Calculated properties

GAM gives Sr<sub>4</sub>NiPtCu<sub>2</sub>P<sub>4</sub> (space group Imm2) an energy of mixing from Sr2NiCuP2 and Sr2PtCuP2 in the P-6m2 structure of -2.565 meV/atom.